GaAlSb2 (P-4m2), interstitial N, an ordered alloy by hybrid DFT (HSE06) → distance from the N atom to its nearest neighbour, Al (charge 0) 1.82 Å, distance from the N atom to its nearest neighbour, Al (charge -1) 1.80 Å
interstitial H atom in amorphous InGaSnZnO of composition In:Ga:Sn:Zn = 2:1:1:2, per-site values, averaged by HISS (remark: a learned potential made the glass; not checked against measurements) → lowest single-hop barrier (charge +1, the proton moves to another O) 0.83 eV
dangling bond on an N atom bonded to two Si, near the Si3N4–Si(001) interface, 3.0 Å into the amorphous Si3N4 from interface 1, total charge 0, reaction: N-H + H′2 → N-H′ + HH′ by HISS (remark: one path at one site in one model; the products have a lower arrangement; not checked against measurements) → reverse barrier 1.79 eV, reaction energy (final less initial state) 0.40 eV
bare (100) surface of TiN, ordered monolayer of the alcohol C8H18O (R-OH → RO* + ½ H2, R = octyl), Γ = 4.48 molecules nm⁻², 2/cell by rev-vdW-DF2 → number of gauche bonds in the tails 0 per cell, mean number of bonds to the surface 1 per molecule, mean bond length from the molecule's O to the surface's Ti 1.84 Å
otherwise H-covered 3C-SiC(001)-2×1, reaction SiCl2(g) + CH3* → CH2(SiHCl2)* (insertion in a surface bond) at a surface Si atom, a neighbouring Si bears H, 1.52 nm² cell by transition-state theory on rev-vdW-DF2//r2SCAN+rVV10 (remark: not checked against measurements) → log10 of the rate of crossing the barrier in s⁻¹ (from the gas at 1 Torr, per free site, 1100 °C) -3.8, log10 of the rate of crossing the barrier in s⁻¹ (from the gas at 1 Torr, per free site, 1350 °C) -2.8, log10 of the rate of crossing the barrier in s⁻¹ (from the gas at 1 Torr, per free site, 1600 °C) -2.1
amorphous In-Ga mixed oxide with a molar In-to-Ga ratio of 2:1, O atom (neighbours Ga at 1.94 Å (which has 5 O), Ga at 2.09 Å (5 O), In at 2.17 Å (6 O), In at 2.22 Å (5 O)), pristine, quenched model 1, 1 eV broadening, energies calibrated against the measured ZnO peak by r2SCAN with half a core hole (remark: such values missed their lab check; a learned potential made the glass) → onset of the O K-edge absorption (where the cross-section reaches 0.25 Mb) 532.49 eV, centroid of the O K-edge absorption (over 528 to 548 eV) 538.99 eV, peak energy of the O K-edge absorption (1st of 3 peaks) 534.4 eV, peak energy of the O K-edge absorption (2nd of 3 peaks) 538.0 eV, peak energy of the O K-edge absorption (3rd of 3 peaks) 541.0 eV
RuAl bicrystal (CsCl structure type) with Al atoms replaced by Ni at its Σ9 (221)[1-10] symmetric tilt boundary, solute coverage of 1.25 nm⁻² by PBEsol + Landauer transport (remark: the same calculation in r2SCAN missed its lab check on pure metals' clean boundaries; may not be converged) → specific resistance added to the clean boundary's 0.124 fΩ m², specific resistance 0.943 fΩ m², mean electron reflection probability 56.5 %, Landauer conductance per area 0.5991 ×10¹⁵ S/m²
rhodium silicide (Pnma, No. 62), freestanding 0.77-nm-thick (010)-oriented thin film, 5-layer slab by RPBE on rescaled r2SCAN geometries (remark: functionals differ widely on its moments) → density of states at the Fermi level 0.660 states/(eV atom)
the gas-phase protolysis W(CH3O)Br4 + CH3OH → W(CH3O)2Br3 + HBr by ωB97M-V//ωB97X-D3(BJ) (remark: this method missed its lab check on activation energies; strong spin-orbit coupling is left out) → activation enthalpy at 298 K (from separated reactants, doublet path) -21.2 kJ/mol
otherwise clean 2×1-reconstructed Si(001) surface, reaction F* + H* → HF(g) (recombinative desorption) at neighbouring atoms of two dimers in one row (Si-F and Ge-H), 2.36 nm² supercell by r2SCAN+rVV10 (remark: its k-points omit Γ, so the gap may be too wide; the reference surface relaxed to a lower form) → highest occupied level of the slab (before the step, relative to vacuum) -5.33 eV, lowest unoccupied level of the slab (before the step, relative to vacuum) -4.74 eV, highest occupied level of the slab (after the step, with any gaseous product gone, relative to vacuum) -5.34 eV
zirconium (P63/mmc, No. 194), substitutional Al on the Zr site at a prismatic ⟨a⟩ edge dislocation, slip vector 1/3⟨11-20⟩, slip plane (1-100), dislocation line parallel to [0001], linear defect density 1 per 10.2 Å by r2SCAN on PBEsol geometries (remark: this method missed its lab check in other metals) → binding energy to the dislocation (positive if they attract) 0.39 eV
IrAl (Pm-3m, No. 221), V_Al–Br complex, Br with 8 Ir and 6 Al neighbors by DFT (r2SCAN) (remark: not checked against measurements; the real crystal is probably full of vacancies, unlike this ideal one; the small cell strains the interstitial, raising its energy) → binding energy of interstitial Br to the vacancy (positive if they attract, without zero-point energy) 5.40 eV, binding energy of interstitial Br to the vacancy (positive if they attract, with zero-point energy) 5.43 eV